Computed values

compound, case, method, remark, charge-state transition level (+/0) referenced to the VBM [eV], charge-state transition level (+/0) under the CBM [eV]
rutile (TiO2), "Cr substituting for Ti, total magnetization (μB): 1 for q = +1, 2 for q = 0", HSE06, depends on the cell's size, 0.78, 2.64